crystal	space group	system	functional	remark	result
hydroxylated monoclinic ZrO2(-111), with 4.5 bridging OH per nm²	-	Cl atom (bonded to Si, and to Zr of the surface; one of 2 alike) of intact adsorbed SiHCl3, coverage 0.75 per nm²	r2SCAN ΔSCF on r2SCAN+rVV10 geometries	not checked against measurements; at best metastable, as a reacted form is lower; a bond of the surface opens	core-level Cl 2p3/2 binding-energy shift (relative to Cl bonded to Si in gaseous SiHCl3) -3.35 eV; initial-state part of the Cl 2p3/2 shift (relative to Cl bonded to Si in gaseous SiHCl3) -1.64 eV; final-state (screening) part of the Cl 2p3/2 shift (relative to Cl bonded to Si in gaseous SiHCl3) -1.71 eV
the aqueous cleavage of the Si-Si bond of SiF3-SiH(SiH3)2 (a cluster model of silicon) by F⁻	-	3 further explicit waters, etchant at 1 mol/L, associative path	r2SCAN-D4/SMD//B3LYP-D4	this method missed its lab check	Gibbs energy of the first intermediate relative to the separated reactants (adduct, 25 °C) -28.7 kJ/mol; Gibbs energy of the second transition state relative to the separated reactants (Si-O forms, 25 °C) -8.9 kJ/mol; Gibbs energy of the second intermediate relative to the separated reactants (adduct, 25 °C) -15.9 kJ/mol; Gibbs energy of the third transition state relative to the separated reactants (Si-Si breaks, 25 °C) 20.1 kJ/mol; Gibbs energy of the third intermediate relative to the separated reactants (with the bond broken and a new group on the center, 25 °C) -3.4 kJ/mol; Gibbs energy of the product complex relative to the separated reactants (25 °C) -122.1 kJ/mol
zinc blende GaP	#216	H–Mg defect pair (Hᵢ–Mg_Ga), charge 0, Cs symmetry, local vibrational mode: the 2nd highest of 6, a bend or wag of H across its bond to P	r²SCAN	the cell may be too small; less sure, as it changed much with one k-point	isotope shift of the harmonic wavenumber (D in place of the defect's H) -135.6 cm-1; harmonic H/D wavenumber ratio (D in place of the defect's H) 1.286; isotope shift of the harmonic wavenumber (²⁶Mg in place of ²⁴Mg at the defect's Mg) -1.1 cm-1
amorphous InGaZnO4	-	Ga atom (with a share of the trapped electrons; neighbours O at 1.86, 1.91 and 1.95 Å; nearest metal Ga at 2.54 Å; 1.65 Å from the defect) at an O vacancy holding one H (charge -1; as H on metal; the missing O was bonded to 1 In and 2 Ga; nearest metals Ga at 1.7 Å, Ga at 1.8 Å, In at 2.4 Å, Zn at 2.8 Å and Zn at 3.2 Å)	LAK on r2SCAN geometries	such values missed their lab check; a learned potential made the glass; metals trap two of the electrons, and in HSE06 such forms are almost never as stable as charge +1	quadrupole coupling C_Q of ⁷¹Ga -25.5 MHz; field-gradient asymmetry η 0.27
zinc-blende CdTe	F-43m	Na on Cd's site, with the pure elements as reservoirs	HSE06	not checked against measurements	formation energy with Fermi level in mid gap 0.14 eV; most stable charge with Fermi level in mid gap -1 e; formation energy with Fermi level at valence band top (charge -1) 0.93 eV
4H-SiC	P63mc	Mg on Si's site next to Mg on Si's site, 4H polytype, charge -1, spin 3/2, on the hexagonal site of Si and the quasi-cubic site of Si, about C1 symmetry, nucleus: C with 3 Si at 1.85 to 1.86 Å and 1 Mg at 2.15 Å, 3.49 Å from the atom with the most spin	PBEsol on HSE06 geometries	-	isotropic ¹³C hyperfine coupling a 7.34 MHz; axial ¹³C hyperfine coupling b (A∥ = a + 2b) 9.82 MHz; net spin on the atom (in its Voronoi cell) 0.317 electrons
the reaction Al(acac)I2* → AlI2* + acac* on Al-terminated NiAl(100)	-	acac: acetylacetonate	RPBE//rev-vdW-DF2	this method puts whole depositions too far uphill; an adsorbate has partly split	reaction energy (each species adsorbed separately) 0.25 eV
uncovered (111) face of iridium	-	band of the skeletal bend at CH bonded to two C and Ir (mixed with the C-C stretch of CH3 bonded to C; the lower in wavenumber of 2 such; one mode per cell) at the reacting site after the step Pt(MeCp)Me3 → Pt(MeCp)Me2* + Me*, 1.0 nm² cell	r2SCAN+rVV10	such values missed their lab check in r2SCAN+rVV10; other bonds also changed, which the equation doesn't show; the product may have lower forms	harmonic wavenumber 622 cm-1